DFT results

Q: What does r2SCAN give for Ba1 Sc2 Se3 Te1 [Cmcm]?
A: The crystallographic density Dx is 5.10 g/cm3 and the cohesive energy Ec is 4.84 eV atom⁻¹.

Task: estimate the r2SCAN result for Mg1 Mn1 N5 W3 [P3m1].
Answer: crystallographic density Dx 11.70 g/cm3, energy relative to the most stable decomposition products 85 meV atom⁻¹, cohesive energy Ec 5.97 eV atom⁻¹ and density of states at the Fermi energy 0.14 per eV per atom

Task: estimate the r2SCAN+rVV10 result for chalcopyrite-ordered In0.5Ga0.5As.
Answer: crystallographic density Dx 5.51 g/cm3, energy relative to the most stable decomposition products 8 meV atom⁻¹ and cohesive energy Ec 3.34 eV atom⁻¹

Q: What does r2SCAN+U give for Gd1 Na1 Ni12 O32 Zn6 [Cm]?
A: The crystallographic density Dx is 5.72 g/cm3 and the energy relative to the most stable decomposition products is 100 meV atom⁻¹.

Q: What does r2SCAN+rVV10 give for Er1 Nb4 Se8 [P63/mmc]?
A: The crystallographic density Dx is 6.61 g/cm3, the energy relative to the most stable decomposition products is -6 meV atom⁻¹ and the density of states at the Fermi energy is 0.31 per eV per atom.

Q: What does r2SCAN give for B3AsO6 [Cc]?
A: The crystallographic density Dx is 2.29 g/cm3, the energy relative to the most stable decomposition products is 35 meV atom⁻¹ and the cohesive energy Ec is 6.04 eV atom⁻¹.

Q: What does r2SCAN give for CF-type CaAl2O4?
A: The crystallographic density Dx is 3.99 g/cm3, the energy relative to the most stable decomposition products is 31 meV atom⁻¹ and the cohesive energy Ec is 6.24 eV atom⁻¹.
When CaAl2O4 (monoclinic, P21/c) is measured, the density is 2.98 g/cm³ (298 K).

Q: What does r2SCANh give for Ge6 In14 Pd1 S28 [P-1]?
A: The crystallographic density Dx is 4.55 g/cm3 and the energy relative to the most stable decomposition products is 109 meV atom⁻¹.

Q: What does r2SCAN+rVV10 give for F32 Ge7 Hf3 Tc1 Ti1 [P1]?
A: The crystallographic density Dx is 4.70 g/cm3, the energy relative to the most stable decomposition products is 96 meV atom⁻¹ and the cohesive energy Ec is 4.96 eV atom⁻¹.

Task: estimate the r2SCAN+rVV10 result for InBi [Cmcm].
Answer: crystallographic density Dx 8.80 g/cm3, energy relative to the most stable decomposition products 71 meV atom⁻¹, cohesive energy Ec 2.56 eV atom⁻¹ and density of states at the Fermi energy 0.47 per eV per atom

Task: estimate the r2SCAN result for Mn2GaC MAX phase [P63/mmc].
Answer: crystallographic density Dx 7.05 g/cm3, energy relative to the most stable decomposition products -15 meV atom⁻¹, cohesive energy Ec 4.40 eV atom⁻¹ and density of states at the Fermi energy 0.39 per eV per atom
Experiment gives it a density of 6.96 g/cm³ (theoretical density from lattice parameters).

Task: estimate the r2SCAN+rVV10 result for F6 K2 Na1 Y1 [P21/c].
Answer: crystallographic density Dx 3.16 g/cm3, energy relative to the most stable decomposition products 33 meV atom⁻¹ and cohesive energy Ec 4.87 eV atom⁻¹

Task: estimate the PBEsol result for tetragonal Nb5Ge3.
Answer: crystallographic density Dx 8.61 g/cm3, energy relative to the most stable decomposition products -35 meV atom⁻¹ and density of states at the Fermi energy 0.44 per eV per atom
Experimentally, it has a density of 8.55 g/cm³ (W5Si3 type, X-ray density).

Task: estimate the r2SCAN result for As5 Ba1 Sc8 Se5 [P2/m].
Answer: crystallographic density Dx 4.69 g/cm3, energy relative to the most stable decomposition products 27 meV atom⁻¹, cohesive energy Ec 5.04 eV atom⁻¹ and density of states at the Fermi energy 0.13 per eV per atom

Task: estimate the r2SCAN result for Ce1 Hf1 O4 [I41/a].
Answer: crystallographic density Dx 8.50 g/cm3, energy relative to the most stable decomposition products 70 meV atom⁻¹ and cohesive energy Ec 7.31 eV atom⁻¹

Task: estimate the r2SCAN result for Co2Ni2Cu [I4/mmm].
Answer: crystallographic density Dx 9.21 g/cm3, cohesive energy Ec 4.51 eV atom⁻¹ and density of states at the Fermi energy 0.699 per eV per atom

Q: What does r2SCAN+D4 give for Li2 N2 U1 [P-3m1]?
A: The crystallographic density Dx is 8.08 g/cm3 and the energy relative to the most stable decomposition products is 39 meV atom⁻¹.

Task: estimate the HSE06 result for Cs1 O12 Ta1 W3 [R-3].
Answer: crystallographic density Dx 6.37 g/cm3 and energy relative to the most stable decomposition products 5 meV atom⁻¹

Q: What does r2SCAN give for As15 Ge8 Na1 Se1 Zn7 [P1]?
A: The crystallographic density Dx is 5.11 g/cm3, the energy relative to the most stable decomposition products is 55 meV atom⁻¹ and the cohesive energy Ec is 2.97 eV atom⁻¹.

Q: What does r2SCAN+rVV10 give for F1 Sb1 Th1 [P-6m2]?
A: The crystallographic density Dx is 9.04 g/cm3, the energy relative to the most stable decomposition products is 22 meV atom⁻¹, the cohesive energy Ec is 5.83 eV atom⁻¹ and the density of states at the Fermi energy is 0.04 per eV per atom.

Q: What does r2SCAN give for Mg2 N3 Ta1 [P21/c]?
A: The crystallographic density Dx is 7.21 g/cm3, the energy relative to the most stable decomposition products is -205 meV atom⁻¹ and the cohesive energy Ec is 5.61 eV atom⁻¹.

Task: estimate the r2SCAN result for Ni1 Sn2 Yb2 Zn1 [Pmc21].
Answer: crystallographic density Dx 9.16 g/cm3, energy relative to the most stable decomposition products 19 meV atom⁻¹, cohesive energy Ec 3.36 eV atom⁻¹ and density of states at the Fermi energy 0.81 per eV per atom

Task: estimate the r2SCAN+rVV10 result for K1 N2 Ta1 [R-3m] (spin-paired calculation).
Answer: crystallographic density Dx 7.61 g/cm3 and cohesive energy Ec 5.77 eV atom⁻¹

Task: estimate the r2SCAN result for Al3 Ni1 Ta2 [P63/mmc].
Answer: crystallographic density Dx 9.52 g/cm3, energy relative to the most stable decomposition products -81 meV atom⁻¹, cohesive energy Ec 5.76 eV atom⁻¹ and density of states at the Fermi energy 0.29 per eV per atom

Task: estimate the r2SCAN result for B1 Ca1 Pd6 Y1 [R-3m].
Answer: crystallographic density Dx 8.99 g/cm3, energy relative to the most stable decomposition products -27 meV atom⁻¹, cohesive energy Ec 4.91 eV atom⁻¹ and density of states at the Fermi energy 0.23 per eV per atom

Q: What does PBEsol give for Ag1 Al2 O4 [P21/m]?
A: The crystallographic density Dx is 4.97 g/cm3 and the energy relative to the most stable decomposition products is 89 meV atom⁻¹.

Q: What does r2SCAN+rVV10 give for Ba4 Cl1 N2 [R-3m]?
A: The crystallographic density Dx is 4.77 g/cm3, the energy relative to the most stable decomposition products is 1 meV atom⁻¹, the cohesive energy Ec is 4.05 eV atom⁻¹ and the density of states at the Fermi energy is 0.30 per eV per atom.

Q: What does r2SCAN give for N2 Th1 [C2/m]?
A: The crystallographic density Dx is 9.23 g/cm3, the energy relative to the most stable decomposition products is 42 meV atom⁻¹ and the cohesive energy Ec is 6.57 eV atom⁻¹.

Task: estimate the r2SCAN result for Ra2Hf6N9 [P-1].
Answer: crystallographic density Dx 10.59 g/cm3, energy relative to the most stable decomposition products -13 meV atom⁻¹, cohesive energy Ec 6.65 eV atom⁻¹ and density of states at the Fermi energy 0.21 per eV per atom

Task: estimate the r2SCAN+rVV10 result for Rb2Na2Bi2Si2O7(CO3)2 [C2].
Answer: crystallographic density Dx 4.75 g/cm3 and cohesive energy Ec 5.16 eV atom⁻¹

Task: estimate the r2SCAN result for La2 Ru1 Si3 [P6/mmm].
Answer: crystallographic density Dx 5.91 g/cm3, energy relative to the most stable decomposition products 64 meV atom⁻¹, cohesive energy Ec 5.49 eV atom⁻¹ and density of states at the Fermi energy 0.58 per eV per atom

Q: What does r2SCAN+rVV10 give for Li4Al4AsSe6Br [F-43m]?
A: The crystallographic density Dx is 3.50 g/cm3, the energy relative to the most stable decomposition products is 15 meV atom⁻¹ and the cohesive energy Ec is 3.85 eV atom⁻¹.